Calculated properties

| Crystal | System | Method | Remark | ¹⁷O quadrupolar coupling constant C_Q [MHz] |
|---|---|---|---|---|
| amorphous InGaZnO4 (a-InGaZnO4) | O atom (bonded to 1 In, 1 Ga and 2 Zn at 1.85 to 2.53 Å), defect-free, quenched sample 8 | r2SCAN with semicore states | such values missed their lab check; a learned potential made the glass | -2.85 |